Calculated properties

Calculations on the gas-phase dissociative ionization e⁻ + tBuSH → StBu + H⁺ + 2 e⁻ (parent molecule: tert-butanethiol) with PBE0-D3(BJ)//ωB97X-D3(BJ) (remark: not checked against measurements) yield a thermochemical threshold energy at 0 K of 17.24 eV.
Calculations on the gas-phase ion-pair formation e⁻ + MoF5(SMe) → MoF5⁻ + SMe⁺ + e⁻ with PBE0-D3(BJ)//ωB97X-D3(BJ) (remark: not checked against measurements) yield a thermochemical threshold energy at 0 K of 7.27 eV.
With ωB97M-V//ωB97X-D3(BJ), we obtain for the gas-phase dissociative ionization e⁻ + SiCl2(NEtMe) → SiCl2 + NEtMe⁺ (rearranged) + 2 e⁻ (remark: not checked against measurements) a thermochemical threshold energy at 0 K of 7.28 eV.
With B2GP-PLYP-D3(BJ)//ωB97X-D3(BJ), we obtain for the electron-induced dipolar dissociation of gaseous TiF3 into F⁻ and TiF2⁺ (remark: not checked against measurements) a thermochemical threshold energy at 0 K of 10.85 eV.